Calculated properties

Task: estimate the RPBE result for O vacancy in the vicinity of the a-SiO2/a-Hf0.5Zr0.5O2 interface (1.2 Å into the amorphous Hf0.5Zr0.5O2 from interface 1, total charge 0, reaction: the O vacancy + H2 → 2 H on its cations) (remark: one path at one site in one model; the H2 is bound to the site; the start differs between HSE06 and r2SCAN; not checked against measurements).
Answer: E_IS − E(site⁰) − E(H2, gas) 0.85 eV

Q: What does DD-r2SCAN give for a rhenium atom occupying a titanium lattice site (ReTi) in rutile TiO2 (P42/mnm) (net magnetization 1 μB (q = +2), 2 μB (q = +1), metastable geometry for q = +1) (remark: depends on the cell's size)?
A: The ε(2+/1+) − E_v is 2.22 eV and the E_c − ε(2+/1+) is 1.26 eV.

Task: estimate the RPBE result for F at the (11-23)[1-100] symmetric tilt boundary in hexagonal close-packed Ru (solute coverage 1.21 atoms/nm²) (remark: the same calculation in r2SCAN missed its lab check).
Answer: lowest segregation energy E_seg,min with respect to the most stable solute site in bulk Ru (negative if bound) -1.96 eV

Q: What does r²SCAN give for a Zn atom (bonded to 4 O; 3.46 Å from the defect) at interstitial H (charge -1; as a hydroxyl; nearest metals Ga at 2.4 Å, Zn at 2.7 Å, Ga at 2.7 Å, Ga at 3.0 Å and Zn at 3.1 Å) in non-crystalline Ga-Zn oxide of metal composition Ga:Zn = 2:1 (remark: such values missed their lab check; a learned potential made the glass; metals trap two of the electrons)?
A: The ⁶⁷Zn quadrupolar coupling constant C_Q is 23.7 MHz and the η_Q is 0.25.

Q: What does rev-vdW-DF2 with spin-orbit coupling give for single-layer H-MoTe2 atop a polar single layer of α-In2Se3-structured Ga2Te3 (2×2 on √3×√3 cells, rotated by 30°, the polar layer strained to fit, the polar layer's dipole away from H-MoTe2, which lies on its sixfold side) (remark: not checked against measurements; rough, as the gap is nearly or fully closed)?
A: The valence band offset (H-MoTe2's edge minus the polar layer's) is -0.079 eV, the valence band edge of H-MoTe2 relative to the vacuum below the polar layer is -4.402 eV, the conduction band offset (H-MoTe2's edge minus the polar layer's) is 0.990 eV and the conduction band edge of H-MoTe2 relative to the vacuum below the polar layer is -3.371 eV.

Task: estimate the r²SCAN result for an O atom (bonded to 1 Ga and 2 Zn; 2.79 Å from the defect) at an O vacancy (charge +2; the missing O was bonded to 1 Ga and 3 Zn; nearest metals Zn at 2.3 Å, Zn at 2.4 Å, Zn at 2.5 Å, Ga at 3.1 Å and Zn at 3.4 Å) in non-crystalline Ga-Zn oxide of metal composition Ga:Zn = 1:5 (remark: not checked against measurements; a learned potential made the glass; includes a lasting rearrangement of the glass; without the cell's charged background, about 0.2 eV higher per unit of positive charge; with the core hole its sign may differ).
Answer: O 1s BE shift (initial state only) vs. mean O BE of the defect-free film 0.36 eV and initial-state contribution to the O 1s binding energy shift, referenced to the same atom with no defect present 0.75 eV

Q: What does HSE06 on r2SCAN geometries give for an O atom (bonded to 2 Ga and 1 Zn; 3.23 Å from the defect) at an O vacancy (charge 0; the missing O was bonded to 1 Ga and 3 Zn; nearest metals Zn at 1.5 Å, Ga at 2.2 Å, Zn at 2.4 Å, Zn at 2.6 Å and Ga at 3.1 Å) in a-In–Ga–Zn–O with cation ratio In:Ga:Zn = 1:3:6 (remark: such values missed their lab check; a learned potential made the glass; it may ionize in a larger cell)?
A: The ¹⁷O QCC (C_Q) is 4.46 MHz.

Q: What does PBE0-D3(BJ)//ωB97X-D3(BJ) give for the product complex of the gas-phase ligand exchange In(CH3)3 + Al(N(CH3)2)3 → In(N(CH3)2)(CH3)2 + Al(N(CH3)2)2(CH3) (singlet state) (remark: not checked against measurements)?
A: The enthalpy minus the summed enthalpies of the isolated reactants, all at 298 K is -176.7 kJ mol⁻¹.

Q: What does r²SCAN give for the Cl-N pair (Cl on Mo's site and interstitial N) in Mo (Im-3m) (108-site supercell, 2.41 Å apart, sharing no host neighbours, N beside 5 Mo) (remark: not checked against measurements; the interaction reaches far, so further shells and periodic images may matter)?
A: The E_bind (> 0 attractive, < 0 repulsive) is 1.306 eV.

Task: estimate the r²SCAN result for yttrium-doped GaSb (F-43m) with a dopant concentration of 5.5×10²⁰ atoms/cm³ (3.12% of the gallium replaced) (neutral impurity centers of point symmetry 3m, periodically repeated, lattice vectors from the r2SCAN+rVV10 pristine crystal) (remark: not checked against measurements; another form is close in energy, and other methods may prefer it).
Answer: average distance from Y to its nearest neighbors 3.180 Å, shortest Y nearest-neighbor distance 2.939 Å, longest bond distance from Y to its first coordination shell 4.493 Å, magnitude of the Y off-centring from the lattice site 2.26 Å, mean NN distance d_NN of the replaced atom (undoped host) 2.643 Å and calculated shift in band-gap energy when only the dopants' lattice strain is included -0.037 eV

Task: estimate the rev-vdW-DF2 result for gaseous Fe(hfac)2 (from the crystal with space group C2/c, 4 formula units per primitive cell, an ordered model of a disordered crystal).
Answer: dipole moment 0.14 D and average iron–oxygen bond length 1.918 Å

Task: estimate the rev-vdW-DF2 result for the surface reaction SiH3Cl* → SiH2Cl* + H* on silicon-terminated tetragonal MoSi2(112) precovered with 1.8 C6H6/nm² (cell cross-section 1.65 nm^2) (remark: this method missed its lab check on clean surfaces' barriers; DFT didn't follow the whole path).
Answer: energy barrier for the surface reaction from the adsorbed initial state 0.35 eV and apparent activation energy relative to the gas-phase reactant -0.08 eV

Q: What does r²SCAN give for an O atom (bonded to 2 In and 2 Zn; 2.82 Å from the defect) at an O vacancy (charge 0; the missing O was bonded to 1 In and 3 Zn; nearest metals In at 1.5 Å, Zn at 1.9 Å, Zn at 2.2 Å, Zn at 2.9 Å and Zn at 3.3 Å) in amorphous In-Zn oxide (In:Zn = 1:1) (remark: not checked against measurements; a learned potential made the glass; with the core hole its sign may differ)?
A: The O 1s BE shift (initial state only) vs. mean O BE of the defect-free film is -0.17 eV and the initial-state contribution to the O 1s binding energy shift, referenced to the same atom with no defect present is 0.09 eV.

Q: What does harmonic transition-state theory on RPBE//rev-vdW-DF2 give for the reaction Cu(acac)* → Cu(CH3C(O)CHC(CH2)O)* + H* on Al/Cu-terminated θ-CuAl2(101) (acac: acetylacetonate)?
A: The log10 of the forward rate constant in s⁻¹ at 200 °C is -3.1, the log10 of the forward rate constant in s⁻¹ at 300 °C is -0.6 and the log10 of the forward rate constant in s⁻¹ at 400 °C is 1.3.

Task: estimate the r2SCAN+rVV10 result for manganese cluster (n = 5) on a bare ZrN(100) substrate (lowest-energy structure found, unreacted with the surface) (remark: this method missed its lab check).
Answer: energy released per atom when isolated adatoms aggregate into the cluster (positive if exothermic) 0.67 eV, E_(N−1) + E_1 − E_N (adsorbed clusters and isolated adatom) 1.00 eV, average binding energy per atom of the supported cluster, free-atom reference (positive = bound) 2.79 eV and E_frag (3 + 2 atoms, fragments adsorbed) 1.68 eV

Q: What does r²SCAN give for migration of the Ca(Al)–v(Al) pair in theta-Al2O3 (C2/m) (path: the lowest for long-range travel along one line, charge -4) (remark: depends on the cell's size; a rival form or path lies close; not checked against measurements)?
A: The migration energy E_m at ΔV/V_0 = -1.5% (hydrostatic) is 3.213 eV, the migration energy E_m at ΔV/V_0 = +1.5% (hydrostatic) is 2.810 eV, the migration barrier E_m (ε_biaxial = -2%, (001) plane) is 3.923 eV, the migration energy at -1% strain under uniaxial stress along [100] is 3.051 eV and the migration energy at +1% strain under uniaxial stress along [100] is 2.966 eV.